Computed values

At the rev-vdW-DF2 level, the dissociation of adsorbed CF3C(O)2CHC(CF3)O into adsorbed CF2C(O)CHC(CF3)(O)O and F on Cu(111) shows a C–F distance in the transition state, breaking bond of 2.25 angstrom, an imaginary frequency of the transition state (magnitude, rigid slab) of 90 cm^-1, a net Bader charge of the adsorbate at the transition state of -2.03 e and a zero-point energy correction to the forward activation energy of -0.07 eV.
According to r2SCAN, B-doped monoclinic Hf0.5Zr0.5O2 (P21/c) with B on 12.5% of cation sites and charge-compensating vacancies on 3.12% of O sites (fully relaxed, single Hf14Zr14B4O62 SQS) (remark: not checked against measurements) has a calculated energy gap (counting any defect levels) of 4.28 eV.
At the r2SCAN level, an O vacancy in a stack of monoclinic HfO2(010) sandwiched between Pt(111) electrodes (in m-HfO2, 6.3 Å from the outermost atomic plane of the electrode at interface 2, coordinated by 3 Hf, 9.4×10¹³ cm⁻²) (remark: one site in one model) shows a defect charge state with EF aligned to the electrode Fermi level of 2 e, a number of electrons the electrode gains from the defect, from Bader analysis of 0.89 and a closest Hf-Hf approach across the vacancy of 3.71 angstrom.
According to PBE0-D4//rev-vdW-DF2, Mo(C6H6)2 as a crystalline solid (molecular crystal, space group Pa-3, 4 formula units per primitive cell, hypothetical packing copied from the Cr analogue) (remark: the same calculation in rev-vdW-DF2 missed its lab check on differences between like compounds; melting and decomposition are ignored; this method overstates metal-organics' vapor pressures, on average over tenfold; the crystal wasn't fully relaxed) has a base-10 logarithm of the vapor pressure in Pa at 25 °C of 0.1, a base-10 logarithm of the vapor pressure in Pa at 75 °C of 2.1, a base-10 logarithm of the vapor pressure in Pa at 125 °C of 3.6, a base-10 logarithm of the vapor pressure in Pa at 175 °C of 4.7 and a sublimation point at 1 Torr of 350 K.
According to HSE06 on r2SCAN geometries, an O atom (bonded to 2 In and 1 Zn; 3.62 Å from the defect) at an O vacancy holding two H (charge +2; as one H on metal and a hydroxyl; the missing O was bonded to 2 In and 1 Zn; nearest metals In at 2.0 Å, In at 2.3 Å, Zn at 2.7 Å, Ga at 3.4 Å and Ga at 3.6 Å) in amorphous form of InGaZnO4 (remark: such values missed their lab check; a learned potential made the glass; the structure isn't a minimum in HSE06) has a ¹⁷O QCC (C_Q) of 5.86 MHz.
At the ωB97X-D3(BJ) level, the gas-phase reaction Si(CH3)3(N(CH3)2) + SiH3NHSiH3 → Si(CH3)3(N(SiH3)2) + HN(CH3)2 (second reactant: a molecular model of an imide bridge; surface modeled: silicon nitride) shows a new Si–N bond length in the first product of 1.75 angstrom, a Mayer bond order (MBO) of the newly formed Si–N bond in the first product of 0.99, a Hirshfeld partial charge on Si at the reaction center of the first product of 0.43 e, a H-N distance (new bond, second product) of 1.01 angstrom and a Mayer bond order of the new H-N bond in the second product of 0.98.
At the LDA on r2SCAN+rVV10 geometries level, a shorted ZrO2 FeCAP (Pca21 phase, (001) orientation) with WSi2(110) on both sides (8 cation planes thick, tetragonal WSi2 strained to fit the film, abrupt single-domain model, polarization counted from cubic fluorite) (remark: the same calculation in r2SCAN+rVV10 missed its lab check; the electrode is strained by up to 7.2%; includes any change in the interface's bonding) shows an electron barrier change ΔΦn upon polarization switching (away from the electrode minus toward it) of -0.62 eV.
At the HISS level, a Na-on-Hf substitution in monoclinic HfO2 (P21/c) (total magnetic moment 0 μB for q = -1 and 1 μB for q = -2) (remark: one charge is never the lowest (negative U); the carrier changes its orbital on the way; one vibration describes it poorly; the host also self-traps holes; such barriers missed their lab check, and real ones can be far lower) shows a classical barrier for hole capture at charge state -2 (configuration-coordinate diagram) of 0.95 eV.
At the rev-vdW-DF2 level, P_Si in Ti5Si3(0001) (top surface layer, Si/Ti-terminated) shows a P z-coordinate relative to the top atoms of the clean slab (positive towards vacuum) of -0.07 angstrom, an off-site displacement of P of 0.09 angstrom, a r(P–nearest Ti) of 2.48 angstrom, a net charge on phosphorus (Bader partitioning) of -1.52 e and a largest host-lattice atomic displacement u_max of 0.07 angstrom.
According to PBEsol, randomly distributed B interstitials in cubic Al (Fm-3m) (defect-to-lattice-site ratio 5.8:100) has a density ρ of 2.73 g/cm³ and a volumetric strain with respect to the ideal crystal with an equal number of sites (error bar of at least 0.5 percentage points) of 3.5 %.
According to r2SCAN+rVV10, a single Cu adatom on the W(110) surface whose outermost layer is one-quarter Ir (remark: this method missed its lab check on metal adatoms; the added element's arrangement is assumed) has an energy change on adsorbing an isolated atom on the surface (negative if bound) of -3.912 eV.
According to DD-RSH-CAM, an Al-on-C substitution in 4H-SiC (substitutional site 2b, coordination number 4 with Si ligands, mean bond length at the site 1.88 Å) (remark: a lower state may be missing; a charge may not be stable; this method missed its lab check) has a charge-state transition level (3+/2+) referenced to the VBM of 0.74 eV, a charge-state transition level (3+/2+) under the CBM of 2.59 eV, a charge-state transition level (2+/+) referenced to the VBM of 0.89 eV and a charge-state transition level (2+/+) under the CBM of 2.45 eV.